MgLa2Al (Fm-3m) was studied in r²SCAN, where its atomic volume equals 29.3 Å³ per atom.
CsYMnBr<sub>6</sub> (P312, no. 149) was studied in MACE-MPA-0 (machine-learned potential), where its atomic volume equals 42.1 Å³ per atom.
Within PET-OMAD-S (machine-learned potential), In<sub>4</sub>PAsBi<sub>2</sub> (Amm2, no. 38) is found to have an atomic volume of 31.9 Å³ per atom.
Within PBEsol, BaCoRhGe<sub>2</sub> (I-4m2, no. 119) is found to have an atomic volume of 19.9 Å³ per atom.
Within MACE-MPA-0 (machine-learned potential), Ba5Ta2Nb2O15 (P3m1) is found to have an atomic volume of 15.0 Å³ per atom.
MgZrPd2 (P4/mmm) was studied in PBEsol, where its atomic volume equals 17.0 Å³ per atom.
Within HSE06, Y<sub>3</sub>GaSe<sub>4</sub>S<sub>2</sub> (P1, no. 1) is found to have an atomic volume of 24.9 Å³ per atom.
KNaCd2Sb2 (P-3m1) was studied in PBEsol, where its atomic volume equals 29.1 Å³ per atom.
BaSr<sub>2</sub>Ag<sub>12</sub> (Fmmm, no. 69) was studied in MACE-MPA-0 (machine-learned potential), where its atomic volume equals 24.8 Å³ per atom.
Within PBEsol, Na<sub>2</sub>LiRhH<sub>6</sub> (Fm-3m, no. 225) is found to have an atomic volume of 9.3 Å³ per atom.
CsRbMgCdSb<sub>2</sub> (Pmm2, no. 25) was studied in BEEF-vdW, where its atomic volume equals 37.4 Å³ per atom.
Within PBEsol, ScTiPd2 (P4/mmm) is found to have an atomic volume of 16.4 Å³ per atom.
Within r²SCAN, Ti<sub>4</sub>Fe<sub>2</sub>PdPtSb<sub>4</sub> (I-4, no. 82) is found to have an atomic volume of 18.3 Å³ per atom.
Cd2 S1 Se4 Te1 Zn4 (Cm, monoclinic) was studied in HSE06, where its atomic volume equals 25.4 Å³ per atom.
Within r²SCAN, ZrPtPd2 (P4/mmm) is found to have an atomic volume of 16.1 Å³ per atom.
TaTe<sub>3</sub> (P2<sub>1</sub>/m, no. 11) was studied in rVV10, where its atomic volume equals 28.7 Å³ per atom.
Within PBEsol, Ti<sub>3</sub>WFe<sub>2</sub> (P4/mmm, no. 123) is found to have an atomic volume of 13.5 Å³ per atom.
Within r²SCAN, NiCuF6 (R-3) (remark: doubtful) is found to have an atomic volume of 10.8 Å³ per atom.
Within MACE-MPA-0 (machine-learned potential), Ta<sub>5</sub>Rh<sub>4</sub>Pd (P4/mmm, no. 123) is found to have an atomic volume of 16.1 Å³ per atom.
Within r²SCAN, Y<sub>6</sub>Al<sub>2</sub>O (Fm-3m, no. 225) is found to have an atomic volume of 24.3 Å³ per atom.
Within r²SCAN, Pb<sub>2</sub>HfZr<sub>5</sub>O<sub>14</sub> (Pm, no. 6) is found to have an atomic volume of 14.8 Å³ per atom.
SiGe5C4 (Cm) was studied in PET-OMat-S (machine-learned potential), where its atomic volume equals 13.5 Å³ per atom.
NbRhAu (I4mm, no. 107) was studied in r²SCAN, where its atomic volume equals 16.4 Å³ per atom.
Within LDA, U<sub>3</sub>Fe<sub>2</sub>PtGa<sub>3</sub> (P-6, no. 174) (remark: doubtful) is found to have an atomic volume of 16.1 Å³ per atom.